First-principles data

* Hf2TeS6 [C2/m, no. 12], vacant tellurium site: r2SCAN+rVV10 with HSE06 band edges (2+/0) level relative to the valence band maximum 0.66 eV, (2+/0) level's depth below the conduction band minimum 1.09 eV, (0/2-) level relative to the valence band maximum 0.80 eV, (0/2-) level's depth below the conduction band minimum 0.96 eV, (2-/4-) level relative to the valence band maximum 1.03 eV, (2-/4-) level's depth below the conduction band minimum 0.72 eV
* Rb2S2 [P-62m, no. 189], nitrogen incorporated on the sulfur sublattice, at (0, 0, 0.32) on a 2e lattice site: HSE06 (+/0) level relative to the valence band maximum 1.31 eV, (+/0) level's depth below the conduction band minimum 1.36 eV
* BiGaPt2Zr2 [I-42d, no. 122], tellurium incorporated on the bismuth sublattice: HSE06 (remark: further charges may be stable) (+/0) level relative to the valence band maximum 1.22 eV, (+/0) level's depth below the conduction band minimum 0.02 eV
* scheelite VLuO4, chlorine incorporated on the oxygen sublattice: r2SCAN with HSE06 band edges (+/0) level relative to the valence band maximum 2.85 eV, (+/0) level's depth below the conduction band minimum 1.33 eV
* ordered Ba0.5Sr0.5O [R-3m, no. 166], fluorine incorporated on the oxygen sublattice: r2SCAN with HSE06 band edges (+/0) level relative to the valence band maximum 3.99 eV, (+/0) level's depth below the conduction band minimum 0.01 eV
* ordered Mg0.75Zn0.25O [Pm-3m, no. 221], nitrogen incorporated on the oxygen sublattice, 3d site at (0.5, 0, 0): HSE06 (0/-) level relative to the valence band maximum 1.30 eV, (0/-) level's depth below the conduction band minimum 2.90 eV
* ordered Mg0.25Hg0.75Se [P-43m, no. 215], vacant magnesium site: HSE06 (4+/2+) level relative to the valence band maximum 0.16 eV, (4+/2+) level's depth below the conduction band minimum 0.60 eV, (0/2-) level relative to the valence band maximum 0.64 eV, (0/2-) level's depth below the conduction band minimum 0.13 eV
* Ag4K2S3 [C2/m, no. 12], vacant potassium site, Wyckoff 4i, at 0.17 0 0.34 in direct coordinates: HSE06 (0/-) level relative to the valence band maximum 0.03 eV, (0/-) level's depth below the conduction band minimum 0.85 eV
* diamond cubic Si [Fd-3m], Ga on Si's site next to interstitial C: HSE06 (remark: the host may rearrange around Ga_Si–C_i(+1)) (+/0) level relative to the valence band maximum 0.40 eV, (+/0) level's depth below the conduction band minimum 0.75 eV
* Cd5OS4 [I-4m2], In on Cd's site, site 4e at 0 0 0.22: r2SCAN with HSE06 band edges (+/0) level relative to the valence band maximum 1.72 eV, (+/0) level's depth below the conduction band minimum 0.02 eV
* VCa2O4Cl [Pbcm, no. 57], vacant oxygen site, at (0.46, 0.23, 0.62) on a 8e lattice site: r2SCAN with HSE06 band edges (remark: further charges may be stable) (2+/+) level relative to the valence band maximum 2.59 eV, (2+/+) level's depth below the conduction band minimum 2.34 eV, (+/0) level relative to the valence band maximum 3.33 eV, (+/0) level's depth below the conduction band minimum 1.60 eV
* SnHPO4 [P21/c, no. 14], chlorine incorporated on the oxygen sublattice, at (0.49, 0.08, 0.77) on a 4e lattice site: DD-RSH-CAM (+/-) level relative to the valence band maximum 3.25 eV, (+/-) level's depth below the conduction band minimum 2.43 eV